Computed values

Cu3GaS4 [I-42m]
functional: r2SCAN+rVV10
shear modulus: 26 GPa
Young modulus: 71 GPa

Pt2NiNaO6 [C2/m]
functional: DFT (r2SCAN)
shear modulus: 37 GPa
Young modulus: 94 GPa

CaTi2SnO6 [Pmn21]
functional: DFT-PBEsol
shear modulus: 38 GPa
Young modulus: 102 GPa

Au12Pd5Ba2 [R-3m]
functional: DFT (r2SCAN)
shear modulus: 30 GPa
Young modulus: 84 GPa

Ti3C2 [P-3m1]
functional: DFT (r2SCAN)
shear modulus: 52 GPa
Young modulus: 141 GPa

Ru5Ta3B2 [P4/mbm]
functional: DFT (r2SCAN)
shear modulus: 173 GPa
Young modulus: 437 GPa

pyrite PtN2
functional: r2SCAN+rVV10
shear modulus: 208 GPa
Young modulus: 516 GPa

Ba2InNbO6 [Fm-3m]
functional: r2SCAN+rVV10
shear modulus: 90 GPa
Young modulus: 228 GPa